Computed values

| crystal | symmetry | case | method | remark | result |
|---|---|---|---|---|---|
| tetragonal intermetallic ScNi₂Al₂ | P4/nmm, no. 129 | - | DFT (r2SCAN) | elastically unstable | elastic constant (C11) 113 GPa; elastic constant (C12) 144 GPa; elastic constant (C13) 107 GPa; elastic constant (C33) 165 GPa; elastic constant (C44) 49.9 GPa; elastic constant (C66) 75.9 GPa |
| CuAuSn | I4/mmm | 119Sn Mössbauer spectrum | DFT (r2SCAN) | - | isomer shift against CaSnO3 or SnO2 (Sn) 2.08 mm/s; quadrupole splitting (Sn) 0.63 mm/s; field gradient Vzz (Sn) -7.59 ×10²¹ V/m²; field gradient's asymmetry (Sn) 0.00 |
| tetragonal Ca₂ScRh₅Si₂ (calcium scandium rhodium silicide) | P4/mbm, no. 127 | - | DFT (r2SCAN) | - | interband ε2 (0.5 eV) 77; interband ε2 (0.75 eV) 49; interband ε2 (1 eV) 28; interband ε2 (1.25 eV) 20; interband ε2 (1.5 eV) 18; interband ε2 (2 eV) 13 |
| Ti2TaPt | Ama2 | - | DFT (r2SCAN) | - | states at Fermi level with spin-orbit coupling 0.71 per eV per atom; cohesive energy with spin-orbit coupling 6.15 eV/atom |
| cubic intermetallic Zr₆PdGa | Pm3̄, no. 200 | - | DFT (r2SCAN) | - | wavelength (dip in reflectance) 470 nm; reflectance (dip in reflectance) 58 % |
| orthorhombic intermetallic MnNi₂Pt₃ | Cmmm, no. 65 | - | DFT (r2SCAN) | - | states at the Fermi level 0.71 per eV per atom |
| monoclinic Rb₆AgCl₅ (rubidium silver chloride) | C2/m, no. 12 | - | r2SCAN+rVV10 | - | formation energy -1.84 eV/atom |
| ZrTi5Co6 | Cmmm | - | DFT (r2SCAN) | - | mean Bader charge (Zr) 1.36 e; mean Bader charge (Ti) 1.31 e; mean Bader charge (Co) -1.32 e |
| tetragonal intermetallic TiNbMo₆ | P4/mmm, no. 123 | - | DFT (r2SCAN) | - | formation energy -0.10 eV/atom |
| HfFePt2 | I4/mmm | - | DFT (r2SCAN) | - | resistivity times mean free path along worst axis 14.7 ×10⁻¹⁶ Ω m²; spin polarisation of current -8 % |
| monoclinic Na₂Mn₂USe₆ (sodium manganese uranium selenide) | C2/m, no. 12 | - | r2SCAN+rVV10 | - | quadrupole coupling size (Mn) 7.73 MHz; highest NQR line (Mn) 2.30 MHz |
| LaBr2F | R3m | - | r2SCAN+rVV10 | - | field gradient Vzz (La) 14.3 ×10²¹ V/m²; field gradient's asymmetry (La) 0.00; quadrupole coupling size (La) 71.2 MHz; highest NQR line (La) 15.3 MHz; field gradient Vzz (F) -4.98 ×10²¹ V/m²; field gradient's asymmetry (F) 0.00 |
| rhombohedral Sr₃Ta₄O₁₂F₂ | R3̄m, no. 166 | - | DFT (r2SCAN) | - | electron mass (in the ab plane) 1.1 m_e; electron mass (along c) 0.68 m_e |
| tetragonal MgNi₂P₂ (magnesium nickel phosphide) | I4/mmm, no. 139 | - | DFT (r2SCAN) | - | reflectance (450 nm) 42 %; reflectance (550 nm) 38 %; reflectance (633 nm) 40 %; reflectance (650 nm) 41 % |
| trigonal Ca₃Al₃SbSi₂O₁₄ | P321, no. 150 | - | DFT (r2SCAN) | - | field gradient Vzz (Si) -2.57 ×10²¹ V/m²; field gradient's asymmetry (Si) 0.00 |
| monoclinic Ag₃OF | C2/m, no. 12 | - | hybrid DFT (HSE06) | - | calculated band gap 0.56 eV |
| tetragonal NaInGeSe₄ | I4̄, no. 82 | - | r2SCAN+rVV10 | - | nearest neighbours (Ge–Se) 2.36 Å; nearest neighbours (In–Se) 2.61 Å; nearest neighbours (Na–Se) 2.94 Å |
| TiCu4In | F-43m | - | DFT (r2SCAN) | - | net magnetic moment 0.00 μB/atom |
| monoclinic ZrIrP (zirconium iridium phosphide) | P2₁/m, no. 11 | - | DFT (r2SCAN) | - | plasma frequency 2.21 eV; rms Fermi velocity 3.17 ×10⁵ m/s; resistivity times mean free path 34.3 ×10⁻¹⁶ Ω m²; lowest plasma frequency 1.51 eV; highest plasma frequency 2.92 eV; resistivity times mean free path along best axis 21.1 ×10⁻¹⁶ Ω m² |
| trigonal BaZnSbH | P3m1, no. 156 | - | DFT (r2SCAN) | - | electron density of states mass 0.26 m_e; effective density of conduction states at 300 K 3.3e+18 per cm³; distance to the next conduction band 1.83 eV; hole mass 0.40 m_e; hole density of states mass 0.75 m_e; effective density of valence states at 300 K 1.6e+19 per cm³ |
| Ba6N3ClF2 | P-3m1 | - | r2SCAN+rVV10 shifted to the HSE06 gap | - | refractive index at 589 nm (across c) 2.45; refractive index at 589 nm (along c) 2.38 |
| rhombohedral YbOCl | R3̄m, no. 166 | - | r2SCAN+rVV10 | - | sizes of spin moments (with spin-orbit coupling, Yb) 0.85 μB; net spin moment (with spin-orbit coupling) 0.91 μB per formula unit |
| triclinic Li₂W₂O₇ (lithium tungsten oxide) | P1̄, no. 2 | - | DFT (r2SCAN) | - | cohesive energy with spin-orbit coupling 5.85 eV/atom |
| orthorhombic intermetallic LaMgRuIn₃ | Pmma, no. 51 | - | DFT (r2SCAN) | - | interband ε2 (3 eV) 15; interband ε2 (5 eV) 7.0 |
| triclinic Ag₃Mn(IO₃)₆ | P1̄, no. 2 | - | DFT (r2SCAN) | - | sizes of spin moments (with spin-orbit coupling, Mn) 3.30 μB; net spin moment (with spin-orbit coupling) 4.00 μB per formula unit |
| NaCuO | I4/mmm | - | DFT (r2SCAN) | - | bulk modulus 52 GPa |
| MoRhP | P-62m | - | DFT (r2SCAN) | - | calculated band gap 0.00 eV |
| La3IrZn | Fmmm | 193Ir Mössbauer spectrum | DFT (r2SCAN) | - | isomer shift against Ir metal (Ir) 2.22 mm/s |
| rhombohedral CaMgS₂ (calcium magnesium sulfide) | R3̄m, no. 166 | - | hybrid DFT (HSE06) | - | calculated band gap 3.80 eV |
| trigonal intermetallic CaYZn₂Al₂ | P3̄m1, no. 164 | - | DFT (r2SCAN) | - | resistivity times mean free path along worst axis 18.4 ×10⁻¹⁶ Ω m² |
| NaEuAg2In4 | Amm2 | - | DFT (r2SCAN) | - | formation energy -0.33 eV/atom |
| tetragonal TiTaVO₆ (titanium tantalum vanadium oxide) | P4₂nm, no. 102 | - | r2SCAN+U | - | electron density of states mass 8.1 m_e; effective density of conduction states at 300 K 5.8e+20 per cm³; distance to the next conduction band of its spin 0.00 eV; hole mass 11 m_e; hole density of states mass 8.1 m_e; effective density of valence states at 300 K 5.7e+20 per cm³ |